Crystal  Symmetry  Theory  Average Bader volume of Cr [Å3]  Average Bader volume of Fe [Å3]  Average Bader volume of Al [Å3]
CrFeAl  I4mm  DFT-r2SCAN  12.9  15.8  9.2